r²SCAN predicts that an aluminum atom occupying an arsenic lattice site (AlAs) (site 2 of 2) in La₆GeAs₃S₂ (space group P1̄) (1 in 9) has a D(E) averaged from about 0.4 eV below to about 0.4 eV above E_F of 0.339 states/eV per atom. PBEsol+SOC predicts that Rb₂LiTiCl₆ (space group P3̄m1) has a largest local magnetic moment (spin contribution) of 0.851 Bohr magnetons and a magnitude of the largest atomic orbital magnetic moment of 0.068 Bohr magnetons. r²SCAN+rVV10 gives an aluminum atom occupying a zinc lattice site (AlZn) (site 1 of 3) in Cd₃HgZn₃Te₇ (space group R3m) (1 in 9) (remark: doubtful: it includes the strain energy of another functional's geometry) a substitutional energy of 1.02 eV. HSE gives a sheet of GeTe (space group R-3m) (3 layers) an ionization potential of 4.17 eV. GGA-PBEsol predicts that the Ru₂PtNi(112̄0) surface (space group R3m) (4.0 Å film) has a work function φ of 4.77 eV. MACE-MPA-0 (machine-learned potential) gives W₅Ta₂Mo₂ (space group Immm) a K_0 of 338 GPa. BEEF-vdW predicts that a titanium atom occupying a hafnium lattice site (TiHf) in Hf₂FeIr (space group Fm3̄m) (1 in 16) has a D(E) averaged from about 0.4 eV below to about 0.4 eV above E_F of 0.542 states/eV per atom, a spin polarization near E_F of 42.15 %, a net spin magnetic moment per cell of 7.696 Bohr magnetons and a largest local magnetic moment (spin contribution) of 1.409 Bohr magnetons. GGA-PBEsol gives Pt₂PdNi₄ (space group R3m) an average volume per atom of 12.6 Å3/atom. SevenNet-l3i5 (machine-learned potential) predicts that K₂HfH₄F₂ (space group Amm2) has a K_0 of 34 GPa. HSE predicts that the Ca₂Pd₂Au₃(100) surface (space group C2/m) (13.4 Å film) has a D(E) averaged from about 0.2 eV below to about 0.2 eV above E_F of 0.267 states/eV per atom. MACE-MPA-0 (machine-learned potential) gives the Ta₂WMn(110) surface (space group P4/mmm) (4.4 Å film) a specific surface energy of 2.61 J m⁻². GGA-PBEsol predicts that an iodine atom occupying a selenium lattice site (ISe) (site 1 of 8) in a sheet of HfTa₂TiSe₈ (1 in 32) has a substitutional energy of -0.06 eV. PET-OMat-S (machine-learned potential) predicts that the neutral silver vacancy (VAg) in AgInBi (space group F4̄3m) (24-atom cell, from the pure elements) has a formation energy E_f of 0.28 eV. MS-B86bl gives neutral hydrogen in an interstitial position (Hᵢ) in Zr₃NbC₄ (space group Cmmm) (32-atom cell, from the pure elements) (remark: doubtful: it includes the strain energy of another functional's geometry) a formation energy E_f of 1.23 eV. MACE-MPA-0 (machine-learned potential) gives V₆Mo (space group R3̄) an average volume per atom of 13.7 Å3/atom. HSE predicts that the (11-20) surface of InAl3N2As2 (space group P3m1) (5.5 Å film) has a calculated direct gap E_g,dir of 1.454 eV.